First-principles data

| formula | space group | functional | result |
|---|---|---|---|
| hexagonal Bi₂VSc₆ | P-62m, No. 189 | r2SCAN meta-GGA | Sc 3d projected DOS at the Fermi level (states/eV per Sc atom) 0.70; V 3d projected DOS at the Fermi level (states/eV per V atom) 0.59; Bi 6s projected DOS at the Fermi level (states/eV per Bi atom) 0.006; Bi 6p projected DOS at the Fermi level (states/eV per Bi atom) 0.057 |
| monoclinic PtTa₂Te₆ | C2/m, No. 12 | r²SCAN+rVV10 | Pt 5d projected DOS at the Fermi level (states/eV per Pt atom) 0.13; Ta 5d projected DOS at the Fermi level (states/eV per Ta atom) 0.47; Te 5s projected DOS at the Fermi level (states/eV per Te atom) 0.005; Te 5p projected DOS at the Fermi level (states/eV per Te atom) 0.13 |
| orthorhombic Au₃La₂Ca | Cmmm, No. 65 | r2SCAN meta-GGA | Ca 3d projected DOS at the Fermi level (states/eV per Ca atom) 0.47; La 5d projected DOS at the Fermi level (states/eV per La atom) 0.99; La 4f projected DOS at the Fermi level (states/eV per La atom) 0.14; Au 5d projected DOS at the Fermi level (states/eV per Au atom) 0.091 |
| cubic Cr₄CdCuSe₈ | F-43m, No. 216 | r2SCAN meta-GGA | Cu 3d projected DOS at the Fermi level (states/eV per Cu atom) 0.57; Cd 4d projected DOS at the Fermi level (states/eV per Cd atom) 0.019; Cr 3d projected DOS at the Fermi level (states/eV per Cr atom) 0.20; Se 4p projected DOS at the Fermi level (states/eV per Se atom) 0.40 |
| monoclinic CoY₂Ge₃ | Cm, No. 8 | r2SCAN meta-GGA | Y 4d projected DOS at the Fermi level (states/eV per Y atom) 0.57; Co 3d projected DOS at the Fermi level (states/eV per Co atom) 0.81; Ge 4s projected DOS at the Fermi level (states/eV per Ge atom) 0.035; Ge 4p projected DOS at the Fermi level (states/eV per Ge atom) 0.24 |
| monoclinic Al₃Ga₂Hf₂ | C2/m, No. 12 | r2SCAN meta-GGA | Hf 5d projected DOS at the Fermi level (states/eV per Hf atom) 0.49; Ga 4s projected DOS at the Fermi level (states/eV per Ga atom) 0.009; Ga 4p projected DOS at the Fermi level (states/eV per Ga atom) 0.15; Al 3p projected DOS at the Fermi level (states/eV per Al atom) 0.11 |
| tetragonal In₄Rh₅V | P4/mmm, No. 123 | r2SCAN meta-GGA | V 3d projected DOS at the Fermi level (states/eV per V atom) 1.30; Rh 4d projected DOS at the Fermi level (states/eV per Rh atom) 0.58; In 5s projected DOS at the Fermi level (states/eV per In atom) 0.024; In 5p projected DOS at the Fermi level (states/eV per In atom) 0.19 |
| orthorhombic CuSrBaGeSi₂ | Fmmm, No. 69 | r2SCAN meta-GGA | Ba 5d projected DOS at the Fermi level (states/eV per Ba atom) 0.29; Sr 4d projected DOS at the Fermi level (states/eV per Sr atom) 0.15; Cu 3d projected DOS at the Fermi level (states/eV per Cu atom) 0.026; Ge 4s projected DOS at the Fermi level (states/eV per Ge atom) 0.008; Ge 4p projected DOS at the Fermi level (states/eV per Ge atom) 0.13; Si 3p projected DOS at the Fermi level (states/eV per Si atom) 0.14 |